a-SiO<sub>2</sub> with a surface OH coverage of 4.1 per nm², reaction O-H* + Mo(cht)(CO)3 → O-Mo(CO)3(cht·H)* (Mo(cht)(CO)3 = tricarbonyl(cycloheptatriene)molybdenum) at a full inhibitor layer of acetic acid (bound by AcOH + OH* → C2H3O2* + H2O; 3.4 per nm²), less one molecule per cell,, 10 Pa gas pressure, 1.45 nm² cell by transition-state theory on rev-vdW-DF2//r2SCAN+rVV10 (remark: not checked against measurements; one patch of a glass that a learned potential made; the slab has a lower form; with estimated vibrations) -> Arrhenius parameter E<sub>a</sub> for the rate constant from the adsorbed state at 250 °C 1.06 eV, log10 of the first-order rate constant for reaction of the adsorbed species, in s⁻¹, at 250 °C 1.3, base-10 logarithm of the reverse rate coefficient in s⁻¹ at 250 °C 5.5, log10 of the forward turnover frequency in s⁻¹ at 250 °C, neglecting the reverse reaction -6.9
W (110), bare, reaction [C8H17O3P]H* + HfCp(NMe2)3 → [C8H17O3P]Hf(C5H5)(NMe2)2* + HNMe2 (HfCp(NMe2)3 = (cyclopentadienyl)tris(dimethylamido)hafnium) at a full inhibitor layer of octylphosphonic acid (bound by OctPO3H2 → PC8H18O3* + ½ H2; 5.4 per nm²), less one molecule per cell,, 10 Pa gas pressure, 1.48 nm² cell by transition-state theory on rev-vdW-DF2//r2SCAN+rVV10 (remark: not checked against measurements; from a constrained structure, not a true saddle; the reference layer relaxed to a lower form; with estimated vibrations) -> Arrhenius parameter E<sub>a</sub> for the rate constant from the adsorbed state at 250 °C 7.60 eV, log10 of the first-order rate constant for reaction of the adsorbed species, in s⁻¹, at 250 °C -65.0, log10 of the reactive sticking coefficient at 250 °C -79.3
a-Al<sub>2</sub>O<sub>3</sub> with a surface OH coverage of 7.2 per nm², reaction O-H* + SiMe2Cl2 → O-SiMe2Cl* + HCl (SiMe2Cl2 = dichlorodimethylsilane), 10 Pa gas pressure, 1.11 nm² cell by transition-state theory on r2SCAN+rVV10 (remark: this method missed its lab check on sticking probabilities; one patch of a glass that a learned potential made; the slab has a lower form) -> Arrhenius parameter E<sub>a</sub> for the rate constant from the adsorbed state at 250 °C 0.02 eV, log₁₀ of the Arrhenius prefactor for the surface reaction starting from the adsorbed state, in s⁻¹, at 250 °C 13.0, log10 of the first-order rate constant for reaction of the adsorbed species, in s⁻¹, at 250 °C 12.8, log10 of the reactive sticking coefficient at 250 °C 0.0
Cu (111), bare, reaction [C2H5O]* + Hf(NEtMe)4 → NEtMe* + [C2H5O]Hf(NEtMe)3 (Hf(NEtMe)4 = tetrakis(ethylmethylamido)hafnium) at a full inhibitor layer of ethanol (bound by EtOH → C2H5O* + ½ H2; 4.7 per nm²), 10 Pa gas pressure, 1.48 nm² cell by transition-state theory on r2SCAN+rVV10 (remark: not checked against measurements; from a constrained structure, not a true saddle; with estimated vibrations) -> Arrhenius parameter E<sub>a</sub> for the rate constant from the adsorbed state at 250 °C 1.20 eV, log₁₀ of the Arrhenius prefactor for the surface reaction starting from the adsorbed state, in s⁻¹, at 250 °C 12.4, log10 of the first-order rate constant for reaction of the adsorbed species, in s⁻¹, at 250 °C 0.8, log10 of the reactive sticking coefficient at 250 °C -13.7
TiN(100) (clean surface), reaction CoCp(CO)2 → Co(CO)2* + C5H5* (CoCp(CO)2 = dicarbonyl(cyclopentadienyl)cobalt), 10 Pa gas pressure, 1.16 nm² cell by transition-state theory on optB88-vdW//r2SCAN+rVV10 (remark: r2SCAN+rVV10 missed its lab check on sticking probabilities; a higher saddle may lie on the way; a lower path may exist; the adsorbed molecule has a nearly broken bond; the saddle may be that of another motion) -> Arrhenius parameter E<sub>a</sub> for the rate constant from the adsorbed state at 250 °C 1.09 eV, log10 of the first-order rate constant for reaction of the adsorbed species, in s⁻¹, at 250 °C 2.0, log10 of the forward turnover frequency in s⁻¹ at 250 °C, neglecting the reverse reaction 1.9
bare Ru(0001), reaction Ru(EtCp)(dmpd) → C14H19Ru* + H* (by C-H scission; Ru(EtCp)(dmpd) = (2,4-dimethylpentadienyl)(ethylcyclopentadienyl)ruthenium) at a full inhibitor layer of acetic acid (bound by AcOH → C2H3O2* + ½ H2; 7.6 per nm²), 1.57 nm² cell, gas at 10 Pa by transition-state theory on rev-vdW-DF2//r2SCAN+rVV10 (remark: not checked against measurements; from a constrained structure, not a true saddle; the inhibitors move aside, over an unknown barrier; with estimated vibrations) -> Arrhenius parameter E<sub>a</sub> for the rate constant from the adsorbed state at 250 °C 3.68 eV, log10 of the first-order rate constant for reaction of the adsorbed species, in s⁻¹, at 250 °C -21.4, log10 of the reactive sticking coefficient at 250 °C -37.5
β-Si<sub>3</sub>N<sub>4</sub>(0001) with mixed OH/NH termination (6.0 and 6.0 groups per nm², respectively), reaction O-H* + MoCl5 → O-MoCl4* + HCl at a full inhibitor layer of (dimethylamino)trimethylsilane (bound by SiMe3(NMe2) + H* → SiC3H9* + C2H7N; 2.0 per nm²), 10 Pa gas pressure, 1.50 nm² cell by transition-state theory on optB88-vdW//r2SCAN+rVV10 (remark: not checked against measurements; from a constrained structure, not a true saddle; the slab has a lower form; with estimated vibrations) -> Arrhenius parameter E<sub>a</sub> for the rate constant from the adsorbed state at 400 °C 1.84 eV, log10 of the first-order rate constant for reaction of the adsorbed species, in s⁻¹, at 400 °C -1.6, log10 of the reactive sticking coefficient at 400 °C -14.8
a-Ta<sub>2</sub>O<sub>5</sub> with a surface OH coverage of 4.7 per nm², reaction O-H* + HfCl4 → O-HfCl3* + HCl at a full inhibitor layer of acetylacetone (enol) (bound by Hacac + OH* → C5H7O2* + H2O; 3.1 per nm²), less one molecule per cell,, 10 Pa gas pressure, 1.27 nm² cell by transition-state theory on r2SCAN+rVV10 (remark: not checked against measurements; from a constrained structure, not a true saddle; one patch of a glass that a learned potential made; the slab has a lower form; with estimated vibrations) -> Arrhenius parameter E<sub>a</sub> for the rate constant from the adsorbed state at 250 °C 0.85 eV, log₁₀ of the Arrhenius prefactor for the surface reaction starting from the adsorbed state, in s⁻¹, at 250 °C 13.1, log10 of the first-order rate constant for reaction of the adsorbed species, in s⁻¹, at 250 °C 4.9, base-10 logarithm of the reverse rate coefficient in s⁻¹ at 250 °C 11.9, log10 of the reactive sticking coefficient at 250 °C 0.0
a-HfO<sub>2</sub> with a surface OH coverage of 6.7 per nm², reaction C6H6N* + H2 → aniline + H* at a full inhibitor layer of aniline (bound by aniline + OH* → C6H6N* + H2O; 4.2 per nm²), 10 Pa gas pressure, 1.19 nm² cell by transition-state theory on rev-vdW-DF2//r2SCAN+rVV10 (remark: r2SCAN+rVV10 missed its lab check on layers' densities and losses; a lower path may exist; one patch of a glass that a learned potential made) -> Arrhenius parameter E<sub>a</sub> for the rate constant from the adsorbed state at 250 °C 0.97 eV, log10 of the first-order rate constant for reaction of the adsorbed species, in s⁻¹, at 250 °C 2.4, base-10 logarithm of the reverse rate coefficient in s⁻¹ at 250 °C 12.9, log10 of the reactive sticking coefficient at 250 °C -12.9
AlN(0001) with 75% of the surface Al atoms bearing NH<sub>2</sub> and 25% bearing NH<sub>3</sub>, reaction N-H* + HfCp(OMe)3 → N-Hf(C5H5)(OMe)2* + MeOH (HfCp(OMe)3 = (cyclopentadienyl)trimethoxohafnium), 10 Pa gas pressure, 1.00 nm² cell by transition-state theory on r2SCAN+rVV10 (remark: this method missed its lab check on sticking probabilities; a lower path may exist; the polar slab has an unscreened field) -> Arrhenius parameter E<sub>a</sub> for the rate constant from the adsorbed state at 250 °C 1.19 eV, log₁₀ of the Arrhenius prefactor for the surface reaction starting from the adsorbed state, in s⁻¹, at 250 °C 11.2, log10 of the first-order rate constant for reaction of the adsorbed species, in s⁻¹, at 250 °C -0.3, base-10 logarithm of the reverse rate coefficient in s⁻¹ at 250 °C 6.4, log10 of the reactive sticking coefficient at 250 °C -14.1
TiC(100) (clean surface), reaction HfCl4 → HfCl3* + Cl* at a full inhibitor layer of butanethiol (bound by BuSH → C4H9S* + H*; 2.5 per nm²), 10 Pa gas pressure, 1.21 nm² cell by transition-state theory on r2SCAN+rVV10 (remark: not checked against measurements; an unconfirmed saddle; with estimated vibrations) -> Arrhenius parameter E<sub>a</sub> for the rate constant from the adsorbed state at 250 °C 1.04 eV, log₁₀ of the Arrhenius prefactor for the surface reaction starting from the adsorbed state, in s⁻¹, at 250 °C 13.1, log10 of the first-order rate constant for reaction of the adsorbed species, in s⁻¹, at 250 °C 3.1, base-10 logarithm of the reverse rate coefficient in s⁻¹ at 250 °C 9.8, log10 of the forward turnover frequency in s⁻¹ at 250 °C, neglecting the reverse reaction 3.0
OH- and H-passivated Si(100)-(2×1) with one of each on every dimer and the OH groups lined up on a single side of the row, reaction Mo(CO)6 → Mo(CO)5* + CO, 10 Pa gas pressure, 1.18 nm² cell by transition-state theory on HSE06-D3(BJ)//r2SCAN+rVV10 (remark: r2SCAN+rVV10 missed its lab check on sticking probabilities) -> Arrhenius parameter E<sub>a</sub> for the rate constant from the adsorbed state at 250 °C 1.34 eV, log10 of the first-order rate constant for reaction of the adsorbed species, in s⁻¹, at 250 °C -0.1, base-10 logarithm of the reverse rate coefficient in s⁻¹ at 250 °C 7.8, log10 of the reactive sticking coefficient at 250 °C -12.6